crystal & symmetry & method & mean distance from the Co site to its 8 nearest neighbours [Å] \\
\hline
NbCo4Mo & C2/m & r2SCAN & 2.578 \\